{"compound": "ZrPdSi", "space_group": "Pnma", "system": "Nb substituting for Zr, 1 in 8", "method": "WC", "remark": "doubtful: it includes the strain energy of another functional's geometry", "energy of substitution [eV]": 1.05}
{"compound": "delafossite AgAlO2", "space_group": "#166", "system": "Cr-for-Al substitution, sublattice concentration 1/16", "method": "GGA-PBEsol", "energy of substitution [eV]": 2.72}
{"compound": "CsFeF4", "space_group": "P4/nmm", "system": "Rb substituting for Cs (site 2 of 2), 1 in 4", "method": "r²SCAN", "remark": "not the ground state", "energy of substitution [eV]": 0.06}
{"compound": "tetragonal Ba4PtPd2", "space_group": "#122", "system": "Au-for-Pt substitution, sublattice concentration 1/4", "method": "r²SCAN+SOC", "remark": "doubtful: it includes the strain energy of another functional's geometry", "energy of substitution [eV]": 0.07}
{"compound": "tetragonal LaBiTe", "space_group": "#129", "system": "Se-for-Te substitution, sublattice concentration 1/8", "method": "DFT-LDA", "energy of substitution [eV]": -0.41}
{"compound": "Ta5Si3", "space_group": "Fmmm", "system": "In substituting for Si (10-fold site), 1 in 12", "method": "r²SCAN+SOC", "remark": "doubtful: it includes the strain energy of another functional's geometry", "energy of substitution [eV]": 1.88}
{"compound": "monoclinic Ba2Zn2PAsO", "space_group": "#8", "system": "Cu-for-Zn substitution (site 2 of 2), sublattice concentration 1/8", "method": "GGA-PBEsol", "energy of substitution [eV]": 0.72}
{"compound": "hexagonal SrAg2Al3", "space_group": "#191", "system": "Cu-for-Ag substitution, sublattice concentration 1/12", "method": "PET-OMat-S (machine-learned potential)", "energy of substitution [eV]": 0.05}